Computed values

According to mBEEF, tetragonal AgCuCdSiTe4 (I-4) (under biaxial strain of -1% in the (110) plane) has a computed Eg^dir of 0.665 eV.
According to r2SCAN, rhombohedral PdNiO2 (R-3m) ((0001) biaxial strain, ε∥ = +1%, ε⊥ = 0) has an average DOS within approximately ±0.2 eV of the Fermi level of 0.595 states/eV per atom, an average electron speed at the Fermi level of 3.051 10⁵ m/s, an energy relative to the unstrained structure of 2.642 meV atom⁻¹ and an average in-plane stress (tensile positive) of 3.893 GPa.
According to N12-SX, cubic ordered Mg0.75Cd0.25 (Pm-3m) has a computed VBM–CBM gap of 0.00 eV.
According to HISS, tetragonal ordered Hf0.8Zr0.2 (I4/m) (at the lattice parameters of Sc4Zr) has a computed VBM–CBM gap of 0.00 eV.